Computed values

r2SCAN ΔSCF on r2SCAN+rVV10 geometries predicts that a surface W atom (bonded to H, O and 10 W; 1.2 Å below the adsorbate-free surface's top heavy atom) beside the adsorbed product of the step H2S → SH* + H* (H2S dissociates at a bond to H) on O-covered W(110) (0.50 ML, threefold sites, 2×1) (at a coverage of 0.88/nm²) (remark: its lab check passed, but had no case like this; the product may have lower forms) has a BE(W 4f7/2) relative to the Fermi edge with single-line experimental calibration of 31.57 eV, a ΔE_B(W 4f7/2) relative to the substrate line of 0.18 eV, a W 4f7/2 CLS in the initial-state approximation, relative to the substrate peak of 0.27 eV and a final-state contribution to the W 4f7/2 core-level shift relative to the substrate peak of -0.09 eV.